compound; space group; case; method; remark; ΔE for the lowest-energy site swap of two unlike atoms [eV]
Sr2Sn; Pnma, No. 62; elements: metals; r²SCAN+rVV10; another defect is cheaper; 4.22